Simulation summary

| Compound | Symmetry | Case | Theory | Result |
|---|---|---|---|---|
| ordered Ga0.5Al0.5N | P-4m2 | at 2.5 GPa | r²SCAN | cell volume per atom 10.8 Å3/atom |
| ordered AlAs0.25Sb0.75 | P3m1 | +3% uniaxial strain along [0001] | PBE0 | calculated energy gap 1.55 eV |